tetragonal Al1 Lu2 (space group I4/mcm, No. 140)
functional: r2SCAN+rVV10
formation enthalpy: -0.23 eV atom⁻¹

tetragonal Be1 Cu1 Li1 Pd1 (space group P4/nmm, No. 129)
functional: phonons alone in r2SCAN, at 300 K
electron λ<sub>mfp</sub> (300 K, r2SCAN): 15.2 nm

rhombohedral C1 Tc3 (space group R-3m, No. 166)
functional: time-dependent LDA
main EELS peak energy (TDDFT): 28.6 eV

orthorhombic Au3 Tm1 (space group Pmmn, No. 59)
functional: r2SCAN, with a core hole
mean Au 4f7/2 core-level binding energy from core-hole calculations: 84.42 eV
span of 4f7/2 XPS binding energies over all gold sites: 0.05 eV